Relaxed structures from a DFT study of Sb on Ga's site in GaAl3P4 (P-43m)

They can include metastable forms and reference structures, such as a clean host or a free molecule. Learned potentials proposed many of the starting structures, and made any amorphous part.

A periodic cell (Al18Ga5P24Sb, charge -1, atomic moments summing to 0.3 μB), relaxed in r2SCAN:
48
Lattice="-5.4726 -5.4726 5.4726 -5.4726 5.4726 5.4726 -5.4726 0 -10.9453" pbc="T T T"
P -6.8 1.339 -6.858
Al -8.171 -2.666 -5.469
Ga -5.431 0.006 -5.494
Al -8.149 2.687 -5.471
Sb -10.905 5.238 -5.458
P -6.803 -1.325 -4.111
P -9.574 1.373 -4.11
P -9.454 -3.909 -3.976
Al -13.635 0.011 -2.777
Al -2.747 0.038 -2.751
Al -10.942 -2.669 -2.698
Al -5.474 -2.728 -2.739
Al -8.211 0.005 -2.747
Al -10.936 2.691 -2.685
P -4.088 -1.368 -1.392
P -6.846 1.382 -1.387
P -9.557 4.102 -1.386
P -6.836 -4.076 -1.35
P -9.58 -1.319 -1.341
P -12.321 1.351 -1.327
Ga -5.468 0.001 -0.052
Al -8.21 -2.711 -0.001
Ga -10.951 0.009 0.042
Al -8.209 2.733 -0.003
P -6.837 -1.326 1.341
P -4.101 1.345 1.312
P -9.58 -4.076 1.35
P -12.332 -1.362 1.382
P -9.575 1.383 1.383
P -6.859 4.106 1.376
Al -10.947 -2.726 2.734
Al -5.482 -2.681 2.704
Al -13.67 0.039 2.75
Al -8.208 0.005 2.739
Al -5.486 2.682 2.666
Al -2.78 0.015 2.764
P -3.88 3.857 3.863
P -6.948 -3.942 4
P -4.119 -1.352 4.115
P -9.609 -1.328 4.103
P -6.843 1.372 4.101
Al -8.243 -2.676 5.462
Ga -10.979 0.007 5.487
Ga -5.47 -0.001 5.467
Al -8.272 2.685 5.46
P -6.821 -1.353 6.818
P -9.616 1.341 6.855
P -7.055 3.882 7.045

A periodic cell (Al18Ga5P24Sb, charge +2), relaxed in HSE06:
48
Lattice="-5.4726 -5.4726 5.4726 -5.4726 5.4726 5.4726 -5.4726 0 -10.9453" pbc="T T T"
P -6.834 1.368 -6.841
Al -8.158 -2.69 -5.511
Ga -5.464 -0.003 -5.463
Al -8.163 2.704 -5.422
P -6.836 -1.364 -4.097
P -9.573 1.362 -4.106
P -9.506 -4.041 -4.043
Al -2.783 -0.045 -2.785
Al -10.974 -2.69 -2.691
Al -8.2 0.001 -2.734
Al -10.891 2.703 -2.698
Al -5.471 2.728 -2.732
P -6.837 -4.093 -1.37
P -14.976 -1.432 -1.44
P -9.56 -1.365 -1.369
P -4.117 -1.367 -1.376
P -12.303 1.366 -1.364
P -6.846 1.374 -1.375
P -9.572 4.107 -1.363
Al -8.208 -2.741 -0.002
Ga -10.92 -0.002 0.008
Ga -5.494 -0.002 -0.016
Al -8.208 2.726 -0.004
P -9.578 -4.094 1.365
P -12.298 -1.366 1.369
P -6.854 -1.364 1.362
P -1.435 -1.43 1.433
P -9.569 1.374 1.369
P -4.115 1.367 1.359
P -6.842 4.107 1.355
Al -5.441 -2.691 2.684
Al -8.215 0.001 2.728
Al -10.944 2.728 2.725
Al -5.525 2.704 2.694
Al -13.631 -0.043 2.779
Al -2.778 0.053 2.772
P -6.911 -4.039 4.037
P -9.579 -1.365 4.091
P -4.107 -1.371 4.102
P -6.843 1.361 4.101
Al -8.251 2.705 5.416
Al -8.258 -2.69 5.507
Ga -10.95 -0.003 5.455
Ga -5.47 0.011 5.469
P -6.835 -1.369 6.836
P -9.58 1.369 6.833
Al -8.165 0.053 8.166
Sb -10.944 0.001 10.939

A periodic cell (Al18Ga5P24Sb, charge +1, net moment 1 μB), relaxed in HSE06:
48
Lattice="-5.4726 -5.4726 5.4726 -5.4726 5.4726 5.4726 -5.4726 0 -10.9453" pbc="T T T"
P -9.581 -1.36 -6.831
P -6.818 1.359 -6.847
Al -8.154 -2.684 -5.495
Ga -10.938 0.02 -5.476
Ga -5.45 0.005 -5.476
Al -8.155 2.703 -5.445
P -12.294 -1.36 -4.12
P -6.818 -1.343 -4.102
P -9.566 1.372 -4.107
P -9.454 -3.977 -3.988
P -12.426 3.986 -3.988
Al -13.632 0.036 -2.772
Al -2.774 -0.016 -2.783
Al -10.957 -2.681 -2.692
Al -5.468 -2.732 -2.744
Al -8.198 0.009 -2.737
Al -10.905 2.704 -2.695
P -6.822 -4.083 -1.354
P -4.106 -1.363 -1.379
P -9.562 -1.342 -1.358
P -6.837 1.38 -1.379
P -9.562 4.109 -1.365
P -12.298 1.362 -1.35
Al -8.201 -2.723 -0.003
Sb -16.407 0.001 0.001
Ga -10.924 0.006 0.024
Ga -5.48 0.003 -0.026
Al -8.203 2.731 -0.003
P -4.106 1.361 1.345
P -9.579 -4.082 1.35
P -12.301 -1.362 1.373
P -6.841 -1.346 1.356
P -9.567 1.382 1.376
P -6.843 4.11 1.359
Al -10.938 -2.733 2.738
Al -5.446 -2.687 2.691
Al -8.206 0.008 2.732
Al -5.501 2.703 2.688
Al -13.628 -0.014 2.779
Al -2.772 0.037 2.767
P -6.947 -3.986 3.993
P -9.585 -1.345 4.095
P -6.838 1.371 4.101
Al -8.251 2.703 5.438
Al -8.25 -2.685 5.491
Ga -10.951 0.002 5.47
P -9.585 1.358 6.842
P -9.452 -1.488 9.452

A periodic cell (Al18Ga5P24Sb), relaxed in HSE06:
48
Lattice="-5.4726 -5.4726 5.4726 -5.4726 5.4726 5.4726 -5.4726 0 -10.9453" pbc="T T T"
P -6.814 1.334 -6.851
Al -8.172 -2.693 -5.475
Ga -5.445 -0.006 -5.491
Al -8.156 2.689 -5.471
P -6.823 -1.338 -4.111
P -9.572 1.372 -4.112
P -12.436 3.959 -3.978
P -9.434 -3.937 -3.938
Al -13.642 0.003 -2.763
Al -2.78 0.004 -2.775
Al -10.96 -2.685 -2.694
Al -5.484 -2.733 -2.742
Al -8.216 0.002 -2.743
Al -10.929 2.696 -2.696
P -4.101 -1.384 -1.388
P -6.846 1.373 -1.391
P -9.555 4.094 -1.373
P -6.83 -4.083 -1.338
P -9.585 -1.334 -1.347
P -12.311 1.353 -1.341
Al -8.211 -2.711 0.001
Sb -16.388 -0.002 -0.021
Ga -10.941 0.008 0.039
Ga -5.474 -0.005 -0.049
Al -8.206 2.722 -0.001
P -9.589 -4.085 1.337
P -6.832 -1.339 1.35
P -4.112 1.339 1.332
P -12.316 -1.373 1.38
P -9.573 1.38 1.388
P -6.861 4.101 1.37
Al -10.94 -2.732 2.738
Al -5.466 -2.697 2.7
Al -8.206 0.002 2.737
Al -5.49 2.686 2.68
Al -13.639 0.005 2.777
Al -2.766 0.008 2.751
P -3.941 3.906 3.926
P -6.993 -3.951 3.965
P -4.112 -1.362 4.112
P -9.6 -1.335 4.105
P -6.845 1.368 4.102
Al -8.258 -2.691 5.48
Ga -10.969 0 5.488
Ga -5.468 0.009 5.465
Al -8.25 2.695 5.463
P -6.826 -1.359 6.816
P -9.595 1.34 6.85

A periodic cell (Al18Ga5P24Sb, charge -1, net moment 1 μB), relaxed in HSE06 with forces of up to 0.16 eV/Å left:
48
Lattice="-5.4726 -5.4726 5.4726 -5.4726 5.4726 5.4726 -5.4726 0 -10.9453" pbc="T T T"
P -6.819 1.359 -6.856
Al -8.16 -2.631 -5.51
Ga -5.421 0.027 -5.493
Al -8.206 2.728 -5.505
Sb -10.572 5.094 -5.1
P -6.801 -1.304 -4.13
P -9.597 1.383 -4.132
P -9.393 -3.778 -3.929
Al -8.235 0.005 -2.765
Al -5.502 -2.727 -2.748
Al -10.973 -2.635 -2.695
Al -2.695 0.058 -2.707
Al -10.972 2.728 -2.739
P -6.839 -4.104 -1.355
P -4.113 -1.359 -1.425
P -6.854 1.373 -1.406
P -9.578 4.113 -1.407
P -9.589 -1.313 -1.331
P -12.318 1.36 -1.347
Al -8.2 -2.713 -0.005
Ga -10.957 0.02 0.042
Ga -5.479 -0.014 -0.05
Al -8.231 2.732 -0.034
P -4.114 1.353 1.293
P -6.898 4.107 1.345
P -9.548 -4.083 1.364
P -12.339 -1.366 1.365
P -6.828 -1.357 1.362
P -9.584 1.393 1.383
P -1.638 -1.57 1.498
Al -5.53 2.677 2.625
Al -10.942 -2.726 2.72
Al -13.689 0.042 2.717
Al -8.219 -0.006 2.724
Al -2.789 0.035 2.739
Al -5.511 -2.759 2.759
P -3.975 3.902 3.825
P -9.579 -1.368 4.103
P -4.129 -1.343 4.085
P -6.862 1.367 4.085
P -6.771 -4.15 4.158
Al -8.176 -2.763 5.419
Al -8.316 2.678 5.42
Ga -10.97 -0.021 5.474
Ga -5.482 -0.003 5.457
P -6.853 -1.347 6.806
P -9.634 1.34 6.838
Al -8.191 0.028 8.158

A periodic cell (Al18Ga5P24Sb, charge -2), relaxed in HSE06:
48
Lattice="-5.4726 -5.4726 5.4726 -5.4726 5.4726 5.4726 -5.4726 0 -10.9453" pbc="T T T"
P -6.795 1.349 -6.855
P -9.56 -1.349 -6.818
Ga -5.44 0.003 -5.498
Al -8.237 -2.754 -5.405
Al -8.123 2.684 -5.441
P -9.609 -4.092 -4.124
P -12.286 -1.348 -4.084
P -6.823 -1.344 -4.129
P -4.09 1.349 -4.117
P -9.57 1.363 -4.103
P -12.503 3.866 -3.835
Al -10.88 -2.751 -2.753
Al -5.509 -2.737 -2.737
Al -13.638 0.036 -2.748
Al -8.207 -0.012 -2.743
Al -2.699 -0.008 -2.702
Al -10.914 2.677 -2.651
P -14.791 -1.591 -1.548
P -6.863 -4.101 -1.353
P -4.111 -1.389 -1.396
P -9.593 -1.337 -1.35
P -6.842 1.38 -1.405
P -9.537 4.107 -1.377
P -12.311 1.356 -1.298
Ga -5.465 0.003 -0.061
Al -8.225 -2.724 -0.003
Al -8.213 2.719 -0.007
Ga -10.953 -0.006 0.053
P -6.83 -1.329 1.317
P -4.126 1.358 1.334
P -12.324 -1.36 1.421
P -9.571 1.369 1.405
P -6.862 4.084 1.36
Al -10.921 -2.739 2.723
Al -5.439 -2.648 2.689
Al -13.729 0.09 2.701
Al -5.485 2.737 2.738
Al -8.196 -0.031 2.751
Al -2.766 0.03 2.763
P -7.044 -3.781 3.896
P -9.623 -1.331 4.122
P -6.84 1.349 4.103
Sb -5.924 5.02 5.024
Al -8.25 -2.649 5.509
Ga -10.991 0.003 5.492
Ga -5.475 -0.019 5.469
Al -8.211 2.731 5.46
P -9.599 1.351 6.834

A periodic cell (Al18Ga5P24Sb, net moment 2 μB), relaxed in HSE06:
48
Lattice="-5.4726 -5.4726 5.4726 -5.4726 5.4726 5.4726 -5.4726 0 -10.9453" pbc="T T T"
P -6.81 1.352 -6.851
Al -8.174 -2.679 -5.482
Ga -5.441 0.007 -5.477
Al -8.151 2.698 -5.446
Sb -10.922 5.258 -5.449
P -6.817 -1.339 -4.106
P -9.578 1.368 -4.114
P -9.504 -3.964 -4.033
Al -13.65 0.03 -2.764
Al -10.952 -2.679 -2.706
Al -5.477 -2.733 -2.739
Al -8.211 0.005 -2.745
Al -2.734 0.025 -2.742
Al -10.911 2.697 -2.683
P -6.851 -4.088 -1.367
P -4.099 -1.357 -1.392
P -9.576 -1.337 -1.352
P -6.845 1.383 -1.389
P -9.557 4.113 -1.374
P -12.312 1.357 -1.338
Al -8.207 -2.72 -0.002
Ga -10.938 0.007 0.03
Ga -5.477 0.007 -0.041
Al -8.209 2.729 -0.004
P -6.838 -1.335 1.346
P -4.103 1.357 1.327
P -9.565 -4.087 1.362
P -12.314 -1.359 1.381
P -9.573 1.382 1.382
P -6.859 4.115 1.362
Al -10.938 -2.732 2.733
Al -5.47 -2.685 2.703
Al -13.678 0.021 2.734
Al -8.205 0.007 2.736
Al -5.509 2.694 2.669
Al -2.769 0.032 2.757
P -3.955 3.921 3.943
P -6.899 -3.981 4.039
P -4.105 -1.355 4.101
P -9.595 -1.339 4.1
P -6.838 1.369 4.106
Al -8.272 2.694 5.437
Al -8.237 -2.686 5.469
Ga -10.972 0.008 5.468
Ga -5.471 -0.008 5.468
P -6.84 -1.355 6.834
P -9.607 1.352 6.847
P -6.998 3.919 6.994

A periodic cell (Al18Ga5P24Sb), relaxed in HSE06:
48
Lattice="-5.4726 -5.4726 5.4726 -5.4726 5.4726 5.4726 -5.4726 0 -10.9453" pbc="T T T"
P -6.812 1.339 -6.857
Al -8.164 -2.684 -5.48
Ga -5.444 0 -5.49
Al -8.162 2.691 -5.474
Sb -10.939 5.452 -5.467
P -6.813 -1.336 -4.109
P -9.574 1.373 -4.112
P -9.421 -3.936 -3.95
Al -13.643 0.009 -2.767
Al -2.775 0 -2.781
Al -10.949 -2.685 -2.698
Al -5.473 -2.73 -2.742
Al -8.211 0.005 -2.747
Al -10.935 2.689 -2.692
P -4.098 -1.375 -1.382
P -9.577 -1.334 -1.351
P -6.846 1.376 -1.39
P -9.563 4.097 -1.377
P -6.823 -4.082 -1.343
P -12.311 1.346 -1.336
Al -8.207 -2.714 -0.004
Ga -10.939 0.001 0.038
Ga -5.476 0 -0.044
Al -8.21 2.727 -0.005
P -9.586 -4.081 1.339
P -6.836 -1.338 1.348
P -4.106 1.345 1.33
P -12.321 -1.372 1.375
P -9.57 1.377 1.383
P -6.855 4.096 1.366
Al -10.946 -2.731 2.733
Al -5.464 -2.691 2.695
Al -8.204 0.004 2.738
Al -5.484 2.691 2.684
Al -13.638 0.005 2.777
Al -2.774 0.008 2.759
P -3.95 3.932 3.937
P -6.982 -3.954 3.958
P -4.117 -1.36 4.116
P -9.597 -1.343 4.099
P -6.841 1.371 4.103
Al -8.249 -2.689 5.476
Ga -10.966 -0.007 5.481
Ga -5.471 0.008 5.469
Al -8.257 2.688 5.463
P -6.824 -1.361 6.821
P -9.604 1.337 6.846
P -7.003 3.926 7

A periodic cell (Al18Ga5P24Sb, charge +2), relaxed in DD-RSH-CAM with forces of up to 0.14 eV/Å left:
48
Lattice="-5.4726 -5.4726 5.4726 -5.4726 5.4726 5.4726 -5.4726 0 -10.9453" pbc="T T T"
P -6.838 1.372 -6.842
Al -8.161 -2.693 -5.512
Ga -5.465 -0.003 -5.462
Al -8.166 2.707 -5.422
P -6.84 -1.369 -4.095
P -9.571 1.365 -4.104
P -9.51 -4.045 -4.047
Al -2.78 -0.044 -2.782
Al -10.974 -2.694 -2.694
Al -8.201 0.001 -2.734
Al -10.891 2.706 -2.702
Al -5.471 2.728 -2.732
P -6.841 -4.091 -1.375
P -14.979 -1.428 -1.436
P -9.558 -1.37 -1.373
P -4.115 -1.369 -1.378
P -12.304 1.37 -1.368
P -6.848 1.376 -1.378
P -9.571 4.105 -1.364
Al -8.208 -2.742 -0.002
Ga -10.919 -0.002 0.006
Ga -5.495 -0.002 -0.014
Al -8.208 2.727 -0.004
P -9.574 -4.093 1.37
P -12.3 -1.368 1.371
P -6.857 -1.37 1.367
P -1.432 -1.426 1.43
P -9.566 1.377 1.371
P -4.113 1.371 1.364
P -6.844 4.105 1.356
Al -5.441 -2.694 2.687
Al -8.215 0.001 2.728
Al -10.944 2.728 2.725
Al -5.525 2.708 2.697
Al -13.634 -0.043 2.776
Al -2.775 0.054 2.77
P -6.907 -4.042 4.041
P -9.574 -1.37 4.089
P -4.103 -1.373 4.098
P -6.845 1.364 4.099
Al -8.248 2.709 5.416
Al -8.255 -2.693 5.508
Ga -10.95 -0.003 5.453
Ga -5.47 0.01 5.469
P -6.84 -1.371 6.841
P -9.576 1.373 6.834
Al -8.168 0.054 8.168
Sb -10.944 0.001 10.94

A periodic cell (Al18Ga5P24Sb, charge +1, net moment 1 μB), relaxed in DD-RSH-CAM:
48
Lattice="-5.4726 -5.4726 5.4726 -5.4726 5.4726 5.4726 -5.4726 0 -10.9453" pbc="T T T"
P -9.576 -1.364 -6.838
P -6.823 1.363 -6.85
Al -8.156 -2.683 -5.493
Ga -10.938 0.016 -5.476
Ga -5.451 0.004 -5.476
Al -8.158 2.705 -5.446
P -12.299 -1.364 -4.113
P -6.823 -1.348 -4.097
P -9.565 1.376 -4.104
P -9.458 -3.983 -3.995
P -12.419 3.992 -3.994
Al -13.635 0.034 -2.771
Al -2.772 -0.014 -2.781
Al -10.956 -2.685 -2.695
Al -8.199 0.011 -2.738
Al -10.908 2.705 -2.695
P -14.929 -1.482 -1.487
P -6.829 -4.08 -1.36
P -4.098 -1.367 -1.381
P -9.559 -1.348 -1.364
P -12.304 1.366 -1.354
P -6.84 1.383 -1.382
P -9.558 4.105 -1.369
Al -8.202 -2.722 -0.002
Sb -16.409 0.001 -0.002
Ga -10.924 0.005 0.021
Ga -5.478 0.004 -0.026
Al -8.202 2.731 -0.002
P -9.574 -4.08 1.355
P -12.305 -1.365 1.376
P -6.844 -1.348 1.36
P -9.564 1.384 1.378
P -4.1 1.365 1.35
P -6.845 4.106 1.363
Al -10.939 -2.733 2.738
Al -5.449 -2.687 2.692
Al -8.205 0.01 2.733
Al -10.939 2.741 2.73
Al -5.498 2.705 2.69
Al -13.632 -0.013 2.777
Al -2.769 0.035 2.765
P -6.944 -3.988 3.996
P -9.58 -1.35 4.092
P -6.839 1.376 4.099
Al -8.247 2.704 5.441
Al -8.247 -2.685 5.491
Ga -10.951 0.003 5.469
P -9.582 1.363 6.846

A periodic cell (Al18Ga5P24Sb), relaxed in DD-RSH-CAM:
48
Lattice="-5.4726 -5.4726 5.4726 -5.4726 5.4726 5.4726 -5.4726 0 -10.9453" pbc="T T T"
P -6.818 1.338 -6.858
Al -8.168 -2.688 -5.473
Ga -5.448 -0.005 -5.491
Al -8.156 2.684 -5.468
P -6.818 -1.343 -4.101
P -9.569 1.374 -4.104
P -9.43 -3.935 -3.936
Al -13.637 0.002 -2.768
Al -2.776 0.001 -2.781
Al -10.955 -2.684 -2.689
Al -5.475 -2.735 -2.739
Al -8.208 0.005 -2.743
Al -10.933 2.697 -2.697
P -4.095 -1.38 -1.39
P -9.573 -1.333 -1.352
P -6.845 1.374 -1.386
P -9.557 4.089 -1.374
P -6.83 -4.08 -1.343
P -12.32 1.358 -1.345
Al -8.213 -2.717 -0.002
Sb -16.39 -0.003 -0.021
Ga -10.944 0.005 0.033
Ga -5.475 -0.01 -0.041
Al -8.205 2.724 0
P -9.588 -4.083 1.343
P -4.106 1.345 1.331
P -12.326 -1.371 1.381
P -6.85 -1.342 1.354
P -9.572 1.379 1.384
P -6.854 4.096 1.37
Al -10.948 -2.733 2.733
Al -5.473 -2.694 2.697
Al -8.213 0.004 2.74
Al -5.486 2.685 2.68
Al -13.642 0.005 2.782
Al -2.772 0.01 2.753
P -3.933 3.904 3.924
P -7 -3.948 3.963
P -4.111 -1.371 4.108
P -9.603 -1.343 4.097
P -6.848 1.373 4.097
Al -8.257 -2.684 5.481
Ga -10.962 0.003 5.487
Ga -5.466 0.012 5.462
Al -8.253 2.693 5.461
P -6.819 -1.365 6.819
P -9.591 1.347 6.861
P -6.973 3.958 6.969

A periodic cell (Al18Ga5P24Sb, charge -1, net moment 1 μB), relaxed in DD-RSH-CAM with forces of up to 0.14 eV/Å left:
48
Lattice="-5.4726 -5.4726 5.4726 -5.4726 5.4726 5.4726 -5.4726 0 -10.9453" pbc="T T T"
P -6.821 1.362 -6.861
Al -8.163 -2.628 -5.513
Ga -5.421 0.033 -5.485
Al -8.208 2.73 -5.503
Sb -10.542 5.066 -5.074
P -6.804 -1.31 -4.127
P -9.593 1.386 -4.127
P -9.405 -3.78 -3.938
Al -5.492 -2.725 -2.753
Al -8.229 0.008 -2.767
Al -10.973 -2.63 -2.69
Al -2.687 0.057 -2.703
Al -10.975 2.73 -2.745
P -4.109 -1.358 -1.425
P -12.33 1.364 -1.356
P -6.86 1.374 -1.394
P -9.589 4.116 -1.412
P -9.576 -1.313 -1.333
Al -8.198 -2.721 -0.01
Ga -10.96 0.02 0.033
Ga -5.48 -0.017 -0.041
Al -8.24 2.741 -0.034
P -4.109 1.361 1.295
P -6.897 4.104 1.345
P -9.541 -4.076 1.377
P -12.345 -1.362 1.364
P -6.84 -1.364 1.366
P -9.581 1.39 1.378
P -1.635 -1.554 1.489
Al -5.529 2.681 2.626
Al -10.956 -2.729 2.719
Al -13.696 0.041 2.716
Al -8.221 -0.005 2.724
Al -2.796 0.039 2.741
Al -5.521 -2.765 2.763
P -3.978 3.913 3.831
P -9.578 -1.379 4.089
P -4.134 -1.351 4.079
P -12.305 1.372 4.105
P -6.861 1.369 4.081
P -6.754 -4.171 4.181
Al -8.173 -2.765 5.414
Al -8.313 2.681 5.416
Ga -10.965 -0.024 5.468
Ga -5.481 -0.002 5.459
P -6.855 -1.354 6.808
P -9.634 1.351 6.837
Al -8.194 0.031 8.148

A periodic cell (Al18Ga5P24Sb, charge -2), relaxed in DD-RSH-CAM:
48
Lattice="-5.4726 -5.4726 5.4726 -5.4726 5.4726 5.4726 -5.4726 0 -10.9453" pbc="T T T"
Al -8.234 0.031 -8.174
P -6.791 1.356 -6.853
P -9.56 -1.355 -6.823
Ga -5.446 -0.005 -5.49
Al -8.24 -2.754 -5.407
Al -8.125 2.685 -5.441
P -9.616 -4.104 -4.132
P -12.289 -1.352 -4.083
P -6.83 -1.357 -4.114
P -9.569 1.369 -4.099
P -4.098 1.354 -4.111
P -12.505 3.868 -3.837
Al -10.88 -2.751 -2.757
Al -5.493 -2.737 -2.738
Al -13.637 0.037 -2.749
Al -8.207 -0.008 -2.742
Al -2.701 -0.009 -2.705
Al -10.916 2.68 -2.652
P -14.795 -1.587 -1.548
P -6.868 -4.09 -1.368
P -4.106 -1.384 -1.391
P -9.58 -1.349 -1.357
P -6.847 1.379 -1.4
P -9.538 4.103 -1.377
P -12.316 1.363 -1.302
Ga -5.463 0.006 -0.05
Al -8.222 -2.729 0.003
Ga -10.952 -0.012 0.04
Al -8.207 2.725 -0.004
P -6.838 -1.329 1.323
P -4.112 1.361 1.342
P -12.324 -1.364 1.417
P -9.569 1.368 1.393
P -6.855 4.087 1.365
Al -10.928 -2.738 2.729
Al -5.44 -2.648 2.686
Al -8.199 -0.025 2.75
Al -13.729 0.083 2.7
Al -5.485 2.734 2.738
P -7.044 -3.783 3.895
P -9.618 -1.332 4.116
P -6.843 1.353 4.101
Sb -5.924 5.023 5.027
Al -8.25 -2.648 5.508
Ga -10.992 0.007 5.483
Ga -5.475 -0.017 5.469
Al -8.213 2.728 5.459
P -9.599 1.35 6.839

A periodic cell (Al18Ga5P24Sb, net moment 2 μB), relaxed in DD-RSH-CAM with forces of up to 0.12 eV/Å left:
48
Lattice="-5.4726 -5.4726 5.4726 -5.4726 5.4726 5.4726 -5.4726 0 -10.9453" pbc="T T T"
P -6.814 1.356 -6.851
Al -8.177 -2.683 -5.483
Ga -5.442 0.006 -5.476
Sb -10.923 5.267 -5.451
Al -8.154 2.701 -5.446
P -6.823 -1.344 -4.104
P -9.576 1.371 -4.112
P -9.511 -3.97 -4.039
Al -13.652 0.032 -2.762
Al -10.954 -2.683 -2.709
Al -5.477 -2.734 -2.739
Al -8.212 0.005 -2.745
Al -2.731 0.024 -2.739
Al -10.91 2.701 -2.686
P -6.855 -4.087 -1.371
P -4.098 -1.36 -1.394
P -9.574 -1.343 -1.357
P -6.847 1.384 -1.391
P -9.555 4.111 -1.375
P -12.313 1.361 -1.343
Al -8.207 -2.721 -0.001
Ga -10.938 0.006 0.028
Ga -5.477 0.006 -0.038
Al -8.209 2.728 -0.004
P -4.102 1.361 1.332
P -9.562 -4.087 1.366
P -12.316 -1.361 1.384
P -6.84 -1.341 1.351
P -9.572 1.384 1.384
P -6.861 4.113 1.364
Al -10.938 -2.733 2.734
Al -5.468 -2.689 2.705
Al -13.681 0.02 2.731
Al -8.205 0.007 2.737
Al -5.509 2.698 2.673
Al -2.766 0.034 2.755
P -3.96 3.928 3.949
P -6.893 -3.987 4.045
P -4.1 -1.357 4.097
P -9.589 -1.344 4.098
P -6.84 1.371 4.104
Al -8.268 2.698 5.437
Al -8.235 -2.689 5.471
Ga -10.97 0.008 5.467
Ga -5.471 -0.01 5.468
P -6.845 -1.357 6.839
P -9.602 1.356 6.847
P -6.993 3.927 6.988

A periodic cell (Al18Ga5P24Sb), relaxed in DD-RSH-CAM:
48
Lattice="-5.4726 -5.4726 5.4726 -5.4726 5.4726 5.4726 -5.4726 0 -10.9453" pbc="T T T"
P -6.815 1.343 -6.859
Al -8.166 -2.685 -5.482
Ga -5.444 0 -5.489
Al -8.162 2.693 -5.473
Sb -10.938 5.45 -5.467
P -6.819 -1.341 -4.106
P -9.571 1.377 -4.108
P -9.424 -3.938 -3.953
Al -13.645 0.011 -2.766
Al -2.774 -0.001 -2.779
Al -10.951 -2.687 -2.7
Al -5.473 -2.73 -2.743
Al -8.211 0.005 -2.747
Al -10.934 2.691 -2.694
P -4.096 -1.378 -1.385
P -9.574 -1.339 -1.356
P -6.85 1.378 -1.392
P -9.56 4.095 -1.381
P -6.827 -4.078 -1.348
P -12.315 1.35 -1.341
Al -8.207 -2.714 -0.004
Ga -10.938 0.001 0.036
Ga -5.477 -0.001 -0.043
Al -8.21 2.727 -0.005
P -9.582 -4.077 1.345
P -4.103 1.349 1.335
P -12.324 -1.375 1.377
P -6.839 -1.344 1.354
P -9.567 1.379 1.386
P -6.858 4.094 1.369
Al -10.946 -2.731 2.733
Al -5.463 -2.693 2.698
Al -8.204 0.004 2.738
Al -5.485 2.693 2.685
Al -13.639 0.005 2.775
Al -2.772 0.01 2.757
P -3.95 3.933 3.937
P -6.98 -3.958 3.963
P -4.113 -1.362 4.112
P -9.592 -1.348 4.096
P -6.844 1.374 4.1
Al -8.247 -2.691 5.478
Ga -10.966 -0.008 5.479
Ga -5.471 0.009 5.469
Al -8.256 2.689 5.462
P -6.828 -1.362 6.826
P -9.601 1.341 6.848
P -7.001 3.928 6.998
